Crystal & Method & Remark & Lowest-barrier direction's hop activation energy [eV] & Barrier for replacement of a surface-layer atom by the adatom (exchange process) [eV] \\
\hline
a single Ag adatom on Cu(100) under 1.5% of biaxial tension & RPBE & not checked against measurements & 0.361 & 0.816 \\